Simulation summary

At the r²SCAN+D3(BJ) level, a Cu dopant on a Hg site in At2Hg (#137) (on 1 of 8 sublattice sites) shows an a-axis length of 4.460 Å, a unit cell dimension c of 12.80 Å, a mean distance between the dopant and its 4 nearest neighbours of 2.671 Å and a change in average atomic volume of -3.047 %.
At the r²SCAN level, the (010) surface of Zn3Se2Te (Cc) (12.3 Å film) shows an electron affinity χ of 3.59 eV.